Computed values

At the DFT (PBEsol) level, NaCuF2 (R-3m) shows an elastic stiffness constant C33 of 152.5 GPa, an elastic stiffness constant C44 of 8.96 GPa, a Poisson's ratio (Hill) of 0.359, a polycrystalline longitudinal sound velocity of 3.809 km/s, an isotropic aggregate VS of 1.785 km/s and a Debye temperature ΘD from the average sound velocity of 247.4 K. At the DFT (PBEsol) level, NaAgAl2S4 (I-4) (+1% biaxial strain in the (001) plane) shows a frequency of the lowest Γ-point optical mode (negative values denote imaginary frequencies) of 56.78 cm^-1. At the DFT (PBEsol) level, Ti3Co (Immm) (remark: without LO-TO splitting) shows a top zone-centre optical mode of 315 cm^-1. At the DFT (PBEsol) level, wurtzite MgTe (at p = 1 GPa) shows a frequency of the lowest Γ-point optical mode (negative values denote imaginary frequencies) of 33.81 cm^-1, a directionally averaged lattice thermal conductivity κL at room temperature of 6.182 W/(m K), a 300 K lattice thermal conductivity (LTC) transverse to the c axis of 5.841 W/(m K), a lattice thermal conductivity κL along c at room temperature of 6.863 W/(m K) and an average κL at room temperature (isotopically pure) of 6.340 W/(m K). According to PET-OMat-S (machine-learned potential), Na2LaBiS4 (P2/m) has a modulus of rigidity (Hill average) of 23.34 GPa, a modulus of elasticity (Hill average) of 58.28 GPa, a maximum phonon frequency at Γ (simulation cell) of 257.8 cm^-1, a Poisson's ratio (Hill) of 0.249, a polycrystalline longitudinal sound velocity of 4.022 km/s and an isotropic aggregate VS of 2.326 km/s. According to DFT (PBEsol), PbZn4Te2Se3 (Cm) has a static dielectric constant ε0 of 12.9. At the r2SCAN meta-GGA level, Ni2In-type MnCoGe ((10-10) plane strained biaxially by +1.6%) shows an atomic volume of 13.0 Å³ per atom. At the revTPSS level, Sc6In4AlGa (I4/mmm) (remark: doubtful: it includes the strain energy of another functional's geometry) shows a formation energy referenced to the P4/mmm phases of Sc3In2Al and Sc3In2Ga of 3.512 meV per atom. According to HSE06 hybrid DFT, W6PtGa (Pm-3) (remark: doubtful) has a density of states within about 0.2 eV of the Fermi energy of 0.274 states/eV per atom. At the RPA@r2SCAN level, NaLi2O3 (R32) (remark: doubtful: the cell and its end members may not have kept one structure) shows a formation energy referenced to the P-6m2 phases of LiO and NaO of 111.3 meV per atom. According to r2SCAN meta-GGA, Ta2TiC3 (Immm) has an electrical resistivity at 300 K of 16.7 uOhm cm. According to DFT (PBEsol), ZnYSn2 (P4/mmm) (lattice fixed to that of MgYSn2) has a density of states within about 0.2 eV of the Fermi energy of 0.447 states/eV per atom, an average band velocity magnitude at EF of 7.162 10⁵ m/s, a direction-averaged Drude plasma frequency of 6.690 eV, a Drude plasma frequency for light polarized in the basal plane of 6.945 eV, a free-carrier plasma energy in the c direction of 6.149 eV and a ⟨ρλ⟩ (orientational average) of 10.94 10⁻¹⁶ Ω m².